DFT results

| Formula | Space group | Case | Method | Remark | Result |
|---|---|---|---|---|---|
| N2 O1 Si2 | Cmc21, No. 36 | Sn at the Si position (Sn(Si)), M_tot = 0 μ_B at q = 0, M_tot = 1 μ_B at q = -1 | DD-r2SCAN | one charge is never the lowest (negative U); one vibration describes it poorly; such barriers missed their lab check, and real ones can be far lower | classical e⁻ capture barrier (CCD curve crossing, q_initial = 0) 0.04 eV; Marcus barrier for electron capture in charge state 0 0.00 eV; non-radiative hole-capture barrier by Marcus theory, starting from charge state -1 2.37 eV |
| diamond cubic Si | - | Rh substitutional (Rh(Si)), M_tot = 1 μ_B at q = 0, M_tot = 0 μ_B at q = -1 | DD-r2SCAN | from an extrapolated curve; such barriers missed their lab check, and real ones can be far lower | classical e⁻ capture barrier (CCD curve crossing, q_initial = 0) 0.01 eV |
| beta-Si3N4 | - | Re at the Si position (Re(Si)), M_tot = 2 μ_B at q = -5, M_tot = 1 μ_B at q = -6 | HISS | an unsure charge correction; such barriers missed their lab check, and real ones can be far lower | classical e⁻ capture barrier (CCD curve crossing, q_initial = -5) 0.07 eV; Marcus barrier for electron capture in charge state -5 0.06 eV |
| α-Al2O3 | R-3c | Se on O's site, net spin 0 μB at charge +6 and 1 μB at charge +5 | DD-r2SCAN | it has rearranged away from the named sites; an unsure charge correction; one vibration describes it poorly; such barriers missed their lab check, and real ones can be far lower | classical barrier for hole capture at charge state +5 (configuration-coordinate diagram) 0.11 eV |
| zinc-blende SiGe | F-43m, No. 216 | Se at the Si position (Se(Si)), ordered compound, not a random alloy, M_tot(q = +2) = 0 μB, M_tot(q = +1) = 1 μB | DFT-HSE06 | such barriers missed their lab check, and real ones can be far lower | classical barrier for hole capture at charge state +1 (configuration-coordinate diagram) 1.35 eV; non-radiative hole-capture barrier by Marcus theory, starting from charge state +1 1.26 eV |
| 4H-SiC | P63mc, No. 186 | vacancy–F defect pair (V(Si)–F(C)), C_h–Si_k site pair, total magnetization 1 μ_B (q = 0) and 0 μ_B (q = -1) | DFT-HSE06 | the carrier changes its orbital on the way; such barriers missed their lab check, and real ones can be far lower | classical e⁻ capture barrier (CCD curve crossing, q_initial = 0) 0.31 eV; Marcus barrier for electron capture in charge state 0 0.36 eV; non-radiative hole-capture barrier by Marcus theory, starting from charge state -1 1.86 eV |
| m-HfO2 | - | interstitial Au atom (Au(i)), M_tot = 1 μ_B at q = +2, M_tot = 0 μ_B at q = +1 | DFT-HSE06 | one charge is never the lowest (negative U); one vibration describes it poorly; the host also self-traps holes; such barriers missed their lab check, and real ones can be far lower | classical barrier for hole capture at charge state +1 (configuration-coordinate diagram) 0.07 eV; non-radiative hole-capture barrier by Marcus theory, starting from charge state +1 0.02 eV |
| zinc-blende GaAs | F-43m, No. 216 | Pt at the Ga position (Pt(Ga)), M_tot = 0 μ_B at q = -1, M_tot = 1 μ_B at q = -2 | DFT-HSE06 | the spin is unsure; a lower electronic state was found; the carrier changes its orbital on the way; such barriers missed their lab check, and real ones can be far lower | classical e⁻ capture barrier (CCD curve crossing, q_initial = -1) 0.00 eV; Marcus barrier for electron capture in charge state -1 0.00 eV |